The (10-10) surface plane of F1 Se1 Y1 (P63/mmc, no. 194) (slab thickness = 10.5 Å) was studied in HISS+SOC, where its calculated energy gap equals 3.32 eV.